Calculated properties

Compound	System	Functional	Remark	Result
adsorbate-free (100) surface of Si0.5Ge0.5 with p(2×2)-ordered tilted dimers	Hf atom (bonded to 4 Cl, and to 2 Ge of the surface) of intact adsorbed HfCl4, coverage 0.82 per nm²	r2SCAN ΔSCF on r2SCAN+rVV10 geometries	not checked against measurements; one random arrangement of the alloy; less sure, as electrons probably drifted into a level that the hole pulls down; less sure for a transition metal in a compound	XPS chemical shift of Hf 4f7/2 vs. Hf bonded to 4 Cl in HfCl4(g) -2.16 eV; final-state contribution to the Hf 4f7/2 core-level shift relative to Hf bonded to 4 Cl in gas-phase HfCl4 -2.47 eV
bare monoclinic HfO2(001)	surface Hf atom (bonded to 5 O, and to Cl of the adsorbate; 0.9 Å below the adsorbate-free surface's top heavy atom; Hf-O 1.93 to 2.18 Å, Hf-adsorbate Cl 2.79 Å) beside reacted Si2Cl6 (split into Cl4Si2 (on O) and 2 × Cl (on Hf)), coverage 0.95 per nm²	PBEsol ΔSCF on r2SCAN+rVV10 geometries	its lab check passed, but had no case like this; the surface is metastable, as it has a lower form; other products may be lower; less sure for a transition metal in a compound	Hf 4f7/2 BE shift from the substrate signal 0.17 eV
a-Si2N2O terminated by NH2 (1.7 nm⁻²), OH (3.4 nm⁻²) and NH (3.4 nm⁻²)	Hf atom (bonded to 4 I, and to O of the surface) of intact adsorbed HfI4, coverage 0.85 per nm²	HSE06 ΔSCF on r2SCAN+rVV10 geometries	not checked against measurements; one small patch, and a learned potential made the glass; the surface is metastable, as it has a lower form; a bond of the surface opens; less sure for a transition metal in a compound	XPS chemical shift of Hf 4f7/2 vs. Hf bonded to 4 I in HfI4(g) -2.22 eV
OH-terminated m-ZrO2(-111) (4.5 bridging OH nm⁻²)	Hf atom (bonded to 4 O, and to 2 O of the surface) of intact adsorbed Hf(OMe)4, coverage 0.75 per nm²	PBEsol ΔSCF on r2SCAN+rVV10 geometries	not checked against measurements; a bond of the surface opens; less sure for a transition metal in a compound	core-level Hf 4f7/2 binding-energy shift relative to Hf bonded to 4 O in gaseous Hf(OMe)4 -0.62 eV
pristine molybdenum (110) substrate	Hf atom (bonded to 4 O, and to Mo of the surface) of intact adsorbed Hf(OtBu)4, coverage 0.65 per nm²	r2SCAN ΔSCF on r2SCAN+rVV10 geometries	not checked against measurements; less sure for a transition metal in a compound	core-level Hf 4f7/2 binding-energy shift (relative to Hf bonded to 4 O in gaseous Hf(OtBu)4, after adding the adsorbate-free surface's work function) -1.30 eV; initial-state part of the Hf 4f7/2 shift (relative to Hf bonded to 4 O in gaseous Hf(OtBu)4, after adding the adsorbate-free surface's work function) 1.57 eV; final-state (screening) part of the Hf 4f7/2 shift (relative to Hf bonded to 4 O in gaseous Hf(OtBu)4, after adding the adsorbate-free surface's work function) -2.87 eV
amorphous Al2O3 bearing 7.2 OH groups per square nanometer	Hf atom (in C16H41HfN4; bonded to 4 N, and to O of the surface) of reacted Hf(NEt2)4 (turned into C16H41HfN4 (with H from the slab, on O)), coverage 0.45 per nm²	r2SCAN ΔSCF on r2SCAN+rVV10 geometries	not checked against measurements; one small patch, and a learned potential made the glass; the surface is metastable, as it has a lower form; other products may be lower; less sure for a transition metal in a compound	core-level Hf 4f7/2 binding-energy shift (relative to Hf bonded to 4 N in gaseous Hf(NEt2)4) -0.01 eV; initial-state part of the Hf 4f7/2 shift (relative to Hf bonded to 4 N in gaseous Hf(NEt2)4) 0.41 eV; final-state (screening) part of the Hf 4f7/2 shift (relative to Hf bonded to 4 N in gaseous Hf(NEt2)4) -0.42 eV
β-Si3N4(0001) surface with 6.0 NH2 and 6.0 NH groups per nm²	Hf atom (in a molecule with no bond to the surface; bonded to 4 N) of intact adsorbed Hf(NMe2)4, coverage 0.67 per nm²	HSE06 ΔSCF on r2SCAN+rVV10 geometries	not checked against measurements; less sure for a transition metal in a compound	Hf 4f7/2 binding energy shift relative to Hf bonded to 4 N in gas-phase Hf(NMe2)4 -0.59 eV
wurtzite ZnO(10-10) hydroxylated to 3.0 terminal and 3.0 bridging OH plus 3.0 adsorbed H2O per nm²	Hf atom (in C6H18HfN3; bonded to 3 N, and to 2 O of the surface) of the adsorbed product of the step O-H* + Hf(NMe2)4 → O-Hf(NMe2)3* + HNMe2, coverage 0.75 per nm²	PBEsol ΔSCF on r2SCAN+rVV10 geometries	not checked against measurements; the product may have lower forms; less sure for a transition metal in a compound	Hf 4f7/2 binding energy shift relative to Hf bonded to 4 N in gas-phase Hf(NMe2)4 -0.35 eV